- amorphous Al2O3 with 7.2 OH per nm², reaction O-H* + MoO2Br2 → O-MoO2Br* + HBr, 1.11 nm² cell: optB88-vdW//r²SCAN+rVV10 (remark: r2SCAN+rVV10 missed its lab check on barriers; includes a surface proton's move; one patch of a glass that a learned potential made; other bonds change too; the slab has a lower form) E_TS − E_IS, with the adsorbed state as initial state (IS) 0.69 eV
- bare TiN(100) slab, reaction SiMe2(NMe2)2 → C6H17N2Si* + H* (by C-H scission, on the surface's metal atoms; SiMe2(NMe2)2 = bis(dimethylamino)dimethylsilane), A = 1.16 nm² per cell: rev-vdW-DF2//r²SCAN+rVV10 (remark: r2SCAN+rVV10 missed its lab check on barriers) E_TS − E_IS, with the adsorbed state as initial state (IS) 1.59 eV, transition-state energy referenced to the reactants at infinite separation 0.41 eV
- bare rutile SnO2(110), reaction HfCl4 → HfCl3* + Cl* (dissociative adsorption), A = 1.29 nm² per surface cell: r²SCAN+rVV10 (remark: this method missed its lab check on barriers; sensitive to the slab's thickness; the saddle may be that of another motion) surface reaction barrier from the adsorbed reactant, E_act 0.51 eV, apparent barrier referenced to separated reactants -2.76 eV, activation energy of the reverse reaction 1.47 eV
- bare Ni(100), etch step HBr(g) → Br (on 4 Ni) + H (on 4 Ni) (HBr breaking its H-Br bond), 0.96 nm² cell: r²SCAN+rVV10 (remark: not checked against measurements; no saddle was found) energy barrier from the start of the reaction path 0.00 eV
- hydroxylated monoclinic ZrO2(-111), with 4.5 bridging OH per nm², reaction C3H9OSi* + H* → C3H10OSi at a full inhibitor layer of (dimethylamino)trimethylsilane (bound by SiMe3(NMe2) + H* → SiC3H9* + C2H7N; 3.0 per nm²), 1.33 nm² cell: HSE06-D3(BJ)//r²SCAN+rVV10 (remark: r2SCAN+rVV10 missed its lab check on layers' densities and losses) activation energy (E_act) 0.59 eV, reaction energy ΔE, products in the adsorbed state 0.58 eV, energy change of reaction, with the gaseous product released from the surface 2.18 eV, gaseous product desorption energy 1.61 eV
- α-cristobalite SiO2(101) with 4.9 single silanols per nm², reaction O-H* + Si2Cl6 → O-Si(SiCl3)Cl2* + HCl (first ligand exchange; SiCl3 = trichlorosilyl), 1.63 nm² cell: RPBE//r²SCAN+rVV10 (remark: r2SCAN+rVV10 missed its lab check on barriers) surface reaction barrier from the adsorbed reactant, E_act 1.00 eV, apparent barrier referenced to separated reactants 1.51 eV, reverse barrier from the adsorbed products 1.03 eV, overall barrier height, largest energy difference between any state and a later, higher one, counting desorption 1.51 eV
- clean copper (111) surface, reaction RuCpEt(CO)2 → Ru(C5H5)(CO)2* + Et* (RuCpEt(CO)2 = dicarbonyl(cyclopentadienyl)(ethyl)ruthenium), A = 0.88 nm² per cell: RPBE//r²SCAN+rVV10 (remark: r2SCAN+rVV10 missed its lab check on barriers; a lower path may exist; the saddle may be that of another motion) E_TS − E_IS, with the adsorbed state as initial state (IS) 1.26 eV, transition-state energy referenced to the reactants at infinite separation 1.73 eV
- hydroxylated monoclinic HfO₂(001) surface bearing 7.6 bridging OH/nm², etch step HCl(g) → Cl (on 1 Hf) + H (on 1 O) (HCl splitting its H-Cl bond, starting over Hf and O), surface area of 1.06 nm² per cell: r²SCAN+rVV10 (remark: not checked against measurements; no saddle was found; the barrier from the intact adsorbed state is unknown) energy barrier from the start of the reaction path 0.00 eV